With HSE06 hybrid DFT, we obtain for Al2PtIrMg4 (space group P-6m2, no. 187) (under biaxial strain of -2% in the (0001) plane) an energy relative to the unstrained cell of 10.64 meV/atom and a mean in-plane stress, positive in tension of -5.455 GPa.
Calculations on Hg2Cd2Te3S (space group P1, no. 1) (-3% [001] uniaxial strain) with Stillinger-Weber (force field) yield an energy relative to the unstrained cell of 3.571 meV/atom and a uniaxial stress, positive in tension of -1.187 GPa.
Calculations on TiSnPb2O6 (space group Fm-3m, no. 225) ((001) plane strained biaxially by +2.25%, remaining dimensions unchanged) with r2SCAN meta-GGA yield an energy relative to the unstrained cell of 15.09 meV/atom and a mean in-plane stress, positive in tension of 8.292 GPa.
With PET-OMAD-S (machine-learned potential), we obtain for 15R-carborundum (uniaxial [1-100] strain of +1.6%, laterally clamped) an energy relative to the unstrained cell of 3.885 meV/atom and a uniaxial stress, positive in tension of 7.391 GPa.
Calculations on InSe (indium(II) selenide) (space group I4/mmm, no. 139) (under biaxial strain of +1% in the (001) plane) with PET-OMat-S (machine-learned potential) yield an energy relative to the unstrained cell of 1.426 meV/atom and a mean in-plane stress, positive in tension of 0.877 GPa.
With MACE-MPA-0 (machine-learned potential), we obtain for Rh2UGe2 (space group I4/mmm, no. 139) (uniaxial [100] strain of +2.4%, laterally clamped) an energy relative to the unstrained cell of 6.169 meV/atom and a uniaxial stress, positive in tension of 4.535 GPa.
With SevenNet-l3i5 (machine-learned potential), we obtain for CuCaO2 (space group Cmmm, no. 65) (uniaxial [001] strain of +1.5%, laterally clamped) an energy relative to the unstrained cell of 1.454 meV/atom and a uniaxial stress, positive in tension of 2.537 GPa.
Calculations on CdSiO3 (space group P21/c) (+2% uniaxial strain along [010], other dimensions held) with DFT (PBEsol) yield an energy relative to the unstrained cell of 3.204 meV/atom and a uniaxial stress, positive in tension of 3.850 GPa.
With PET-OMat-S (machine-learned potential), we obtain for Nb4Mn3Fe (space group Pmmm) (-0.8% biaxial strain in the (010) plane) an energy relative to the unstrained cell of 1.840 meV/atom and a mean in-plane stress, positive in tension of -2.520 GPa.
Calculations on VMoReSe5Te (space group Cm, no. 8) (sheared by +3.6% between the [010] and [100] axes) with PET-OMat-S+D3(BJ) (machine-learned potential) yield an energy relative to the unstrained cell of 2.385 meV/atom and a shear stress of 1.054 GPa.
Calculations on Hg3Zn3Se4Te2 (space group Cm) (-0.8% biaxial strain in the (100) plane) with SG4 yield an energy relative to the unstrained cell of 0.817 meV/atom and a mean in-plane stress, positive in tension of -0.537 GPa.
Calculations on BiGaS (space group C2/m, no. 12) ((100) plane strained biaxially by +1%, remaining dimensions unchanged) with r2SCAN+D3(BJ) yield an energy relative to the unstrained cell of 0.942 meV/atom and a mean in-plane stress, positive in tension of 0.664 GPa.
With MACE-MPA-0 (machine-learned potential), we obtain for SnGe2SiO8 (space group Cmmm, no. 65) (+1.6% [010] uniaxial strain) an energy relative to the unstrained cell of 2.851 meV/atom and a uniaxial stress, positive in tension of 5.629 GPa.
Calculations on Hg4SSe2Te (space group R3m, no. 160) ((10-10) plane strained biaxially by +1.5%, remaining dimensions unchanged) with Stillinger-Weber (force field) yield an energy relative to the unstrained cell of 4.542 meV/atom and a mean in-plane stress, positive in tension of 1.658 GPa.
With PET-OMAD-S (machine-learned potential), we obtain for Ti4W5 (space group P-3m1) (+1% biaxial strain in the (10-10) plane) an energy relative to the unstrained cell of 1.759 meV/atom and a mean in-plane stress, positive in tension of 1.832 GPa.
With r2SCAN+D3(BJ), we obtain for monoclinic AlNbO4 (space group C2/m) (+1.5% uniaxial strain along [010], other dimensions held) an energy relative to the unstrained cell of 2.860 meV/atom and a uniaxial stress, positive in tension of 5.142 GPa.
Calculations on Ti3InN (space group Pm-3m) (-1% biaxial strain in the (001) plane) with r2SCAN meta-GGA yield an energy relative to the unstrained cell of -2.357 meV/atom and a mean in-plane stress, positive in tension of 0.536 GPa.
With PET-OMat-S (machine-learned potential), we obtain for MgBeZn4S6 (space group Cm) (+2% uniaxial strain along [100], other dimensions held) an energy relative to the unstrained cell of 2.702 meV/atom and a uniaxial stress, positive in tension of 2.179 GPa.
With BEEF-vdW, we obtain for Ru2MoNb3 (space group P4/mmm, no. 123) (under biaxial strain of -2% in the (001) plane) (remark: doubtful) an energy relative to the unstrained cell of 15.60 meV/atom.
With SevenNet-l3i5 (machine-learned potential), we obtain for X2 phase yttrium oxyorthosilicate (under biaxial strain of -2% in the (001) plane) an energy relative to the unstrained cell of 7.650 meV/atom and a mean in-plane stress, positive in tension of -4.482 GPa.
Calculations on AlCoIrMn (space group P4/nmm, no. 129) (+1.6% [001] uniaxial strain) with rVV10 yield an energy relative to the unstrained cell of 1.428 meV/atom and a uniaxial stress, positive in tension of 2.271 GPa.
With PET-OMAD-S (machine-learned potential), we obtain for GaAl5As6 (space group Pmm2) (+2.4% biaxial strain in the (001) plane) an energy relative to the unstrained cell of 7.718 meV/atom and a mean in-plane stress, positive in tension of 2.200 GPa.
With DFT (PBEsol), we obtain for Fe3Mn (space group R-3m, no. 166) (uniaxial [0001] strain of +2.4%, laterally clamped) (remark: doubtful) an energy relative to the unstrained cell of 7.316 meV/atom.
Calculations on HgPb2O2Cl2 (space group C2/m, no. 12) (under biaxial strain of -1.2% in the (010) plane) with DFT-LDA yield an energy relative to the unstrained cell of 0.961 meV/atom and a mean in-plane stress, positive in tension of -0.628 GPa.